Simulation summary

PBEsol predicts that the (101̄0) facet of tantalum(III) nitride (P6₃/mmc) (10.0 Å film) has an E_surf of 2.41 J m⁻².
LDA predicts that WMoGeSi₃ (Amm2) has a D(E) averaged from about 0.2 eV below to about 0.2 eV above EF of 0.105 states/eV per atom.
PBE+D3(BJ) predicts that a freestanding sheet of WMo₂S₆ (Cm) (4 layers) (remark: doubtful) has an electron affinity (EA) of 4.14 eV.
PBE+D3(BJ) predicts that Cl replacing Te (next to 3 Sc) in ScSbSeTe₂ (R3m) (25% Cl) has a D(E) averaged from about 0.4 eV below to about 0.4 eV above EF of 0.451 states/eV per atom.
PBE predicts that B2 CoTi (Pm-3m) has an a-axis length of 2.971 angstrom, a volumetric mass density of 6.765 g/cm³, an average nearest-neighbor distance of 2.573 angstrom and a shortest nearest-neighbor distance of 2.573 angstrom. When it is measured, a = 2.994 Å (bcc, 298 K).
PET-OMat-S (machine-learned potential) predicts that ordered InSb₀.₇₅As₀.₂₅ (P4̄3m) has an incompressibility of 37 GPa.
PBEsol predicts that ordered Ti₀.₅Zr₀.₅ (Pmmn) has a D(E) averaged from about 0.2 eV below to about 0.2 eV above EF of 1.145 states/eV per atom and a mean Fermi speed of 2.526 10⁵ m/s.
PBE+D3 predicts that the (112̄0) facet of InAlO₃ (R3c) (5.2 Å film) (remark: doubtful: it includes the strain energy of another functional's geometry) has an E_surf of 1.39 J m⁻².